Simulation summary

* InGaZnO4 in a low-density amorphous state at 5.24 g/cm³, In atom (neighbours O at 2.10, 2.10, 2.11, 2.18 and 2.19 Å; nearest metal Zn at 2.96 Å), quenched structure 8, no defects: HSE06 ΔSCF on r2SCAN geometries (remark: not checked against measurements; a learned potential made the glass) ΔBE(In 3d) relative to the In mean in the defect-free film -0.39 eV